DFT (r2SCAN) gives Fe2Ni8Cu (C2/m) a 3d orbital population per Fe atom (occupied states) of 6.6, an occupied Fe 3d band centre relative to E_F of -3.50 eV, a 3d orbital population per Ni atom (occupied states) of 8.8, an occupied Ni 3d band centre relative to E_F of -2.24 eV, a 3d orbital population per Cu atom (occupied states) of 9.7 and an occupied Cu 3d band centre relative to E_F of -3.35 eV.
r²SCAN+U gives LiNbO3-type manganese titanate a 3d orbital population per Mn atom (occupied states) of 5.2, a DOS-weighted average of E − E_VBM over occupied Mn 3d states of -2.24 eV, a 3d orbital population per Ti atom (occupied states) of 1.9, a DOS-weighted average of E − E_VBM over occupied Ti 3d states of -4.27 eV, a 2p orbital population per O atom (occupied states) of 5.0 and a DOS-weighted average of E − E_VBM over occupied O 2p states of -3.62 eV.
r²SCAN+U predicts that Sr3Co2O5Cl2 (Imm2) has a 3d orbital population per Co atom (occupied states) of 6.8, a DOS-weighted average of E − E_VBM over occupied Co 3d states of -4.65 eV, a 2p orbital population per O atom (occupied states) of 5.2, a DOS-weighted average of E − E_VBM over occupied O 2p states of -2.34 eV, a 3p orbital population per Cl atom (occupied states) of 5.7 and a DOS-weighted average of E − E_VBM over occupied Cl 3p states of -2.98 eV.
r²SCAN+rVV10 predicts that La4Ir2Se (R-3m) has a 4p orbital population per Se atom (occupied states) of 4.6 and an occupied Se 4p band centre relative to E_F of -3.57 eV.